{"formula": "Au3InSn3", "sg": "R-3", "xc": "DFT (r2SCAN)", "volumetric mass density [g/cm3]": 10.07, "mean NN distance [angstrom]": 2.783, "cell parameter a [angstrom]": 8.091, "unit-cell edge length c [angstrom]": 18.53, "mean distance d_avg of the 9 nearest atoms from the In site [angstrom]": 3.084}
{"formula": "MnAg2", "sg": "C2/m", "xc": "DFT (r2SCAN)", "volumetric mass density [g/cm3]": 8.896, "mean NN distance [angstrom]": 2.847, "cell parameter a [angstrom]": 9.123, "b-axis length [angstrom]": 4.014, "unit-cell edge length c [angstrom]": 5.794, "conventional-cell β [°]": 107.7}
{"formula": "Br5K3Tl2", "sg": "I4/mmm, no. 139", "xc": "DFT (r2SCAN)", "volumetric mass density [g/cm3]": 4.200, "mean NN distance [angstrom]": 3.311, "cell parameter a [angstrom]": 4.696, "unit-cell edge length c [angstrom]": 33.19, "mean distance d_avg of the 6 nearest atoms from the Tl site [angstrom]": 3.325}
{"formula": "Hf2N6NbV3", "sg": "P3m1, no. 156", "xc": "DFT (r2SCAN)", "volumetric mass density [g/cm3]": 9.445, "mean NN distance [angstrom]": 2.133, "cell parameter a [angstrom]": 3.091, "unit-cell edge length c [angstrom]": 14.59, "mean distance d_avg of the 6 nearest atoms from the V site [angstrom]": 2.126}
{"formula": "GeLu4S2Si", "sg": "Cmmm, no. 65", "xc": "DFT (r2SCAN)", "volumetric mass density [g/cm3]": 8.351, "mean NN distance [angstrom]": 2.774, "cell parameter a [angstrom]": 7.863, "b-axis length [angstrom]": 11.11, "unit-cell edge length c [angstrom]": 3.937, "mean distance d_avg of the 6 nearest atoms from the Lu site [angstrom]": 2.780}
{"formula": "Au7Cu", "sg": "I4/mmm, no. 139", "xc": "DFT-PBEsol", "volumetric mass density [g/cm3]": 18.28, "mean NN distance [angstrom]": 2.812, "cell parameter a [angstrom]": 4.030, "unit-cell edge length c [angstrom]": 16.13, "mean distance d_avg of the 12 nearest atoms from the Au site [angstrom]": 2.856}
{"formula": "Mg4Na3Y", "sg": "P4/mmm, no. 123", "xc": "DFT-PBEsol", "volumetric mass density [g/cm3]": 1.912, "mean NN distance [angstrom]": 3.304, "cell parameter a [angstrom]": 3.304, "unit-cell edge length c [angstrom]": 20.29, "mean distance d_avg of the 14 nearest atoms from the Na site [angstrom]": 3.604}
{"formula": "Al5As8Ga3", "sg": "Pmm2, no. 25", "xc": "DFT (r2SCAN)", "volumetric mass density [g/cm3]": 4.289, "mean NN distance [angstrom]": 2.455, "cell parameter a [angstrom]": 4.013, "b-axis length [angstrom]": 8.027, "unit-cell edge length c [angstrom]": 11.34, "mean distance d_avg of the 4 nearest atoms from the Al site [angstrom]": 2.455}
{"formula": "Co3Mn2Si", "sg": "P63/mmc, no. 194", "xc": "DFT (r2SCAN)", "volumetric mass density [g/cm3]": 7.174, "mean NN distance [angstrom]": 2.447, "cell parameter a [angstrom]": 4.705, "unit-cell edge length c [angstrom]": 7.601, "mean distance d_avg of the 16 nearest atoms from the Mn site [angstrom]": 2.776}
{"formula": "Sr3SnS", "sg": "Pm-3m", "xc": "DFT (r2SCAN)", "volumetric mass density [g/cm3]": 3.816, "mean NN distance [angstrom]": 3.057, "cell parameter a [angstrom]": 5.646, "mean distance d_avg of the 6 nearest atoms from the S site [angstrom]": 2.823}
{"formula": "Al3Ga2N5", "sg": "I-4m2, no. 119", "xc": "DFT (r2SCAN)", "volumetric mass density [g/cm3]": 4.461, "mean NN distance [angstrom]": 1.908, "cell parameter a [angstrom]": 3.130, "unit-cell edge length c [angstrom]": 22.07, "mean distance d_avg of the 4 nearest atoms from the Al site [angstrom]": 1.896}
{"formula": "Ag8Al3Ga3", "sg": "Pm, no. 6", "case": "Pm atomic arrangement with 58% mixed pairs", "xc": "DFT (r2SCAN)", "volumetric mass density [g/cm3]": 8.133, "mean NN distance [angstrom]": 2.776, "cell parameter a [angstrom]": 5.063, "b-axis length [angstrom]": 2.951, "unit-cell edge length c [angstrom]": 15.84, "conventional-cell β [°]": 95.85}